DFT results

1. V6GeGa in No. 200, at a pressure of 6 GPa: DFT (PBEsol) density of states within about 0.2 eV of the Fermi level 1.631 states/eV per atom, spin polarisation near the Fermi level -6.54 %, largest spin moment on one atom 0.154 μB